DFT results

Formula; Symmetry; Method; Excess enthalpy over a mechanical mixture of F-43m CdS and F-43m CdSe [meV atom⁻¹]
ordered CdSe0.75S0.25; P-43m, No. 215; PET-OMat-S (machine-learned potential); 4.038